RhIn2 in P4/mmm, Pd-for-Rh substitution, 1 in every 8 substituted | DFT-r2SCAN | mean density of states in a window of roughly ±0.4 eV centred on EF: 0.461 states/eV per atom
Cs2CuMnI2Cl4 in Fmmm | DFT-r2SCAN | directionally averaged hole effective mass (harmonic mean): 0.369 m_0 | largest atomic spin magnetic moment: 4.277 μ_B
(100)-oriented PdPb2 surface in I4/mcm, film thickness 17.2 Å | rev-vdW-DF2 | mean density of states in a window of roughly ±0.2 eV centred on EF: 0.518 states/eV per atom
Hf4Ti2Al3C3 in C2/c, neutral C vacancy (site 1 of 2), 24-atom cell, from the pure elements | DFT-PBEsol | defect formation enthalpy ΔHf: 3.19 eV
LaCu4P3 in P4/mmm, neutral interstitial O atom, 32-atom supercell, referenced to the pure elements | DFT-HSE06 (remark: doubtful: it includes the strain energy of another functional's geometry) | defect formation enthalpy ΔHf: -1.35 eV
CaPb4S5 in Immm, neutral S vacancy defect (site 1 of 3), cell size N_atoms = 30 | SCAN | computed largest eigenvalue gap in the neighborhood of the Fermi level: 0.643 eV | computed energy of the lowest unoccupied state relative to the highest occupied state: 0.643 eV
Sc5SiTe5 in P-1, Se-for-Te substitution (site 3 of 3), 1 in every 15 substituted | DFT-r2SCAN | lattice constant a: 5.774 angstrom | cell parameter along the b axis: 7.088 angstrom | unit cell dimension c: 8.154 angstrom | average distance from the impurity site to the 5 nearest atoms: 2.828 angstrom | change in average atomic volume: -1.187 %
CaFAt in P4/nmm, atomically thin sheet, 1-layer slab | PET-MAD-S 1.6+D3(BJ) (machine-learned potential) | cleaving energy: 0.22 J/m2
La8As4PSe3 in R-3m | DFT-r2SCAN | mean density of states in a window of roughly ±0.4 eV centred on EF: 0.347 states/eV per atom
(110)-oriented Zr2TaRh surface in P4/mmm, film thickness 7.0 Å | DFT (LDA) (remark: doubtful: it includes the strain energy of another functional's geometry) | γ_surf: 2.37 J/m2
Au2Ag2SnBi in I4mm, neutral antisite Sn on the Bi sublattice, 30-atom supercell, referenced to the pure elements | DFT-HSE06 (remark: doubtful: it includes the strain energy of another functional's geometry) | defect formation enthalpy ΔHf: -0.18 eV
Fe2Pt3Ni in P4/mmm, (110) surface, 7.6 Å film | DFT-PBEsol | work function φ: 5.14 eV
IrCo2Ni2Al5 in P4mm, (110) surface, 8.2 Å film | DFT-r2SCAN | γ_surf: 2.03 J/m2
W3S4Te2 in Cm | HSE06+D3(BJ) | computed direct gap Eg,dir: 2.047 eV | directionally averaged hole effective mass (harmonic mean): 0.759 m_0
VGeO4 in I41md | DFT-r2SCAN (remark: doubtful) | average electron effective mass: 2.55 m_0
Nb2RhAl3 in P63/mmc, neutral Rh vacancy, 36-atom cell | DFT-HSE06 | mean density of states in a window of roughly ±0.4 eV centred on EF: 0.479 states/eV per atom
TiPtCu4 in F-43m, Sc-for-Ti substitution, 1 in every 4 substituted | DFT-PBEsol | mean density of states in a window of roughly ±0.4 eV centred on EF: 0.505 states/eV per atom
ZrPdSi in P31m | r²SCAN+SOC | mean density of states in a window of roughly ±0.4 eV centred on EF: 0.453 states/eV per atom
W2Fe3P in P63/mmc | DFT-PBEsol | mean density of states in a window of roughly ±0.4 eV centred on EF: 1.218 states/eV per atom | spin polarization near the Fermi level: -25.94 % | polycrystalline shear modulus in the Voigt-Reuss-Hill approximation: 111.0 GPa | isotropic Young's modulus in the Voigt–Reuss–Hill (VRH) scheme: 295.6 GPa | elastic modulus C11: 458.6 GPa | elastic modulus C12: 268.4 GPa
(010)-oriented W2Mo13 surface in P-1, film thickness 12.8 Å | DFT-r2SCAN (remark: doubtful: a label or description may not fit the structure that was computed) | average nearest-neighbor distance: 2.620 angstrom | vertical distance between the film's topmost and bottommost nuclei: 11.23 angstrom | shortest nearest-neighbor distance: 2.516 angstrom
NbVCo2Ge2 in Pm, Ni substituting for Co (site 1 of 8), 1 in 16 | DFT-r2SCAN | lattice constant a: 7.888 angstrom | cell parameter along the b axis: 3.944 angstrom | unit cell dimension c: 11.83 angstrom | average distance from the impurity site to the 8 nearest atoms: 2.447 angstrom | change in average atomic volume: 0.145 %
Bi3Sb2S in C2/m | PBEsol+D3 | mean density of states in a window of roughly ±0.4 eV centred on EF: 0.478 states/eV per atom
Ta2Mo2Se5Te3 in P3m1, neutral Se vacancy (site 2 of 5), 36-atom cell | DFT-HSE06 | mean density of states in a window of roughly ±0.4 eV centred on EF: 0.156 states/eV per atom | spin polarization near the Fermi level: -44.12 % | total magnetization of the cell: 5.52 μ_B | largest atomic spin magnetic moment: 0.540 μ_B
InGaZnO4 in R3m, Fe substituting for In, 1 in 4 | DFT-r2SCAN | computed largest eigenvalue gap in the neighborhood of the Fermi level: 1.706 eV | computed energy of the lowest unoccupied state relative to the highest occupied state: 1.706 eV [lab value: undoped InGaZnO4 (phase not stated): band gap = 3.4 eV]
(111)-oriented Cs2CeCl6 surface in Fm-3m, film thickness 18.3 Å | DFT (LDA) | E_vac − E_CBM: 5.37 eV
VSiC2 in P3m1 | r²SCAN+D3(BJ)+SOC | mean density of states in a window of roughly ±0.4 eV centred on EF: 0.355 states/eV per atom
Y3Sc2InN6 in Cmmm | DFT-PBEsol | E_form: -1.51 eV/atom
MgCd4Zn3S8 in P3m1 | DFT-PBEsol | E_form: -0.76 eV/atom
Hf4BN3 in Pm-3m, neutral B vacancy defect, 32-atom supercell, referenced to the pure elements | DFT-r2SCAN | defect formation enthalpy ΔHf: 1.18 eV
(11-20)-oriented YAuSi surface in P-6m2, film thickness 10.7 Å | DFT-HSE06 | mean density of states in a window of roughly ±0.2 eV centred on EF: 0.317 states/eV per atom
(100)-oriented SrAuP surface in Immm, film thickness 8.6 Å | DFT-HSE06 | ionization energy: 3.83 eV
(110)-oriented HfFePtAl surface in F-43m, film thickness 6.6 Å | DFT-r2SCAN (remark: doubtful) | mean density of states in a window of roughly ±0.2 eV centred on EF: 0.588 states/eV per atom